DFT (r2SCAN) gives an O atom (bonded to 1 In and 3 Zn; 3.32 Å from the defect) at an O vacancy holding one H (charge -1; as H on metal; the missing O was bonded to 2 In and 1 Zn; nearest metals In at 2.0 Å, In at 2.1 Å, Zn at 2.7 Å, Zn at 3.5 Å and In at 3.6 Å) in low-density a-InGaZnO4 (ρ = 5.53 g/cm³) (remark: such values missed their lab check; a learned potential made the glass; it may ionize in a larger cell; metals trap two of the electrons, and in HSE06 such forms are almost never as stable as charge +1) a ¹⁷O QCC (C_Q) of 2.12 MHz and a quadrupolar asymmetry parameter η_Q of 0.42.